DFT results

* Si(100)-(2×1), with one H on each dimer atom, band of the antisymmetric C-H stretch of CH3 bonded to C (2 modes per cell) at the reacting site after the step Si-H* + Si(nPr)Cl3 → Si-Si(nPr)Cl2* + HCl, 1.2 nm² cell: rev-vdW-DF2 (remark: the product may have lower forms) intensity-weighted band centre (harmonic) 3004 1/cm
* α-quartz silica [P3$_{2}$21, no. 154], defect pair of carbon substituting for silicon and fluorine substituting for oxygen (CSi–FO), charge 0, C1 symmetry, local vibrational mode: the 2nd highest of 4, mainly a stretch of Si-F, in a phonon gap: HSE06 at r2SCAN's lattice (remark: its lab check passed, but had no case like this) ω$_{harm}$ 956 1/cm